DFT results

crystal & case & functional & remark & Δ$_r$H(298 K) [eV] \\
\hline
reaction Co(acac)2(g) + CH3CH(CH3)OH(g) → Co(s) + CH3C(CH3)O(g) + 4 C2H4(g) + 2 CO2(g) & acac: acetylacetonate & ωB97M(2) with measured sublimation enthalpies & the same calculation in ωB97M-V missed its lab check & 2.66 \\